Calculated properties

r²SCAN-D4//ωB97X-D3(BJ) predicts that the gas-phase ion-pair formation e⁻ + SnMe2F2 → SnMe2F⁺ + F⁻ + e⁻ (remark: not checked against measurements) has a thermochemical threshold Eth(0 K) of 8.99 eV.
r²SCAN-D4//ωB97X-D3(BJ) gives the gas-phase ion-pair formation e⁻ + BMe2(AsH3) → BMe2⁻ + AsH3⁺ + e⁻ (remark: not checked against measurements; the neutral has a lower form) a thermochemical threshold Eth(0 K) of 10.42 eV.
ωB97M-V//ωB97X-D3(BJ) predicts that the gas-phase dissociative electron attachment e⁻ + Cl2 → Cl⁻ + Cl (parent molecule: chlorine) (remark: not checked against measurements) has a thermochemical threshold Eth(0 K) of -1.09 eV.
r²SCAN-D4//ωB97X-D3(BJ) gives the gas-phase dissociative ionization e⁻ + InH2(OEt) → InH(OEt) + H⁺ + 2 e⁻ (remark: not checked against measurements) a thermochemical threshold Eth(0 K) of 16.40 eV.
B2GP-PLYP-D3(BJ)//ωB97X-D3(BJ) gives electron-impact dissociative attachment of AlBr3(C2H4) gas forming AlBr2(C2H4) and Br⁻ (remark: not checked against measurements) a thermochemical threshold Eth(0 K) of 0.45 eV.
CCSD(T)//ωB97X-D3(BJ) gives the fragmentation of an isolated B(SH)3 molecule into B(SH)2⁻ and SH upon electron attachment (remark: not checked against measurements) a thermochemical threshold Eth(0 K) of 3.10 eV.
PBE0-D3(BJ)//ωB97X-D3(BJ) gives the ClO2 + F⁺ + 2e⁻ channel in the electron ionization of gas-phase ClO2F (remark: not checked against measurements) a thermochemical threshold Eth(0 K) of 19.49 eV.
PBE0-D3(BJ)//ωB97X-D3(BJ) predicts that electron-impact dissociative attachment of SnH3(CF3) gas forming SnH2(CF3) and H⁻ (remark: not checked against measurements) has a thermochemical threshold Eth(0 K) of 2.52 eV.
r²SCAN-D4//ωB97X-D3(BJ) gives the gas-phase dissociative electron attachment e⁻ + Ag(dmae) → Ag⁻ + dmae (dmae: 2-dimethylaminoethoxo) (remark: not checked against measurements) a thermochemical threshold Eth(0 K) of 0.68 eV.
r²SCAN-D4//ωB97X-D3(BJ) predicts that the gas-phase ion-pair formation e⁻ + C2H3Cl → C2H3⁺ + Cl⁻ + e⁻ (parent molecule: chloroethylene) (remark: not checked against measurements) has a thermochemical threshold Eth(0 K) of 9.10 eV.
PBE0-D3(BJ)//ωB97X-D3(BJ) gives the HfCl + F⁺ + 2e⁻ channel in the electron ionization of gas-phase HfFCl (remark: not checked against measurements) a thermochemical threshold Eth(0 K) of 24.18 eV.
B2GP-PLYP-D3(BJ)//ωB97X-D3(BJ) predicts that the gas-phase ion-pair formation e⁻ + [AlF3]2 → AlF3⁺ + AlF3⁻ + e⁻ (remark: not checked against measurements) has a thermochemical threshold Eth(0 K) of 15.58 eV.
PBE0-D3(BJ)//ωB97X-D3(BJ) predicts that electron-impact dissociative attachment of RuH2F2 gas forming RuHF2 and H⁻ (remark: not checked against measurements) has a thermochemical threshold Eth(0 K) of 1.73 eV.
CCSD(T)//ωB97X-D3(BJ) gives electron-impact dissociative attachment of CH3Br gas forming CH2Br and H⁻ (remark: not checked against measurements) a thermochemical threshold Eth(0 K) of 3.54 eV.
r²SCAN-D4//ωB97X-D3(BJ) gives the gas-phase dissociative electron attachment e⁻ + Zr(OH)3 → Zr(OH)2 + OH⁻ (remark: not checked against measurements; a ground state's spin is unsure) a thermochemical threshold Eth(0 K) of 3.97 eV.
CCSD(T)//ωB97X-D3(BJ) gives electron-impact dissociative attachment of TiCl(OH)2 gas forming Ti(OH)2 and Cl⁻ (remark: not checked against measurements) a thermochemical threshold Eth(0 K) of 1.41 eV.
ωB97M-V//ωB97X-D3(BJ) gives the gas-phase dissociative electron attachment e⁻ + Zr(OEt)4 → Zr(OEt)3⁻ + OEt (remark: not checked against measurements; a structure keeps a stray imaginary mode) a thermochemical threshold Eth(0 K) of 4.55 eV.
r²SCAN-D4//ωB97X-D3(BJ) gives the SiCl2(OSiH3) + Cl⁺ + 2e⁻ channel in the electron ionization of gas-phase SiCl3(OSiH3) (remark: not checked against measurements) a thermochemical threshold Eth(0 K) of 17.71 eV.
B2GP-PLYP-D3(BJ)//ωB97X-D3(BJ) gives the gas-phase dissociative ionization e⁻ + ZrCl3(O2CH) → ZrCl3⁺ + O2CH + 2 e⁻ (remark: not checked against measurements) a thermochemical threshold Eth(0 K) of 13.31 eV.
r²SCAN-D4//ωB97X-D3(BJ) gives the HfF2Cl + F⁺ + 2e⁻ channel in the electron ionization of gas-phase HfF3Cl (remark: not checked against measurements) a thermochemical threshold Eth(0 K) of 24.42 eV.
PBE0-D3(BJ)//ωB97X-D3(BJ) predicts that the gas-phase dissociative ionization e⁻ + GaCl2(dmp) → GaCl2 + dmp⁺ (rearranged) + 2 e⁻ (dmp: 3-dimethylaminopropyl) (remark: not checked against measurements) has a thermochemical threshold Eth(0 K) of 9.07 eV.
r²SCAN-D4//ωB97X-D3(BJ) gives the gas-phase dissociative ionization e⁻ + SiI(OMe)3 → SiI(OMe)2 + OCH3⁺ (rearranged) + 2 e⁻ (remark: not checked against measurements) a thermochemical threshold Eth(0 K) of 12.18 eV.
B2GP-PLYP-D3(BJ)//ωB97X-D3(BJ) predicts that the gas-phase dissociative electron attachment e⁻ + ZrMe2 → ZrMe + CH3⁻ (remark: not checked against measurements; a ground state's spin is unsure; spin-contaminated) has a thermochemical threshold Eth(0 K) of 3.02 eV.
PBE0-D3(BJ)//ωB97X-D3(BJ) predicts that gas-phase negative ion formation via e⁻ + IO2 → IO⁻ + O (remark: not checked against measurements) has a thermochemical threshold Eth(0 K) of 0.11 eV.